First-principles data

Hg₃MgSTe₃ (space group R3m)
functional: r²SCAN
shear modulus (Hill average): 12.62 GPa
Young's modulus (Hill average): 34.40 GPa
elastic constant C11: 63.90 GPa
elastic constant C12: 33.59 GPa
elastic constant C13: 28.46 GPa
elastic constant C33: 68.02 GPa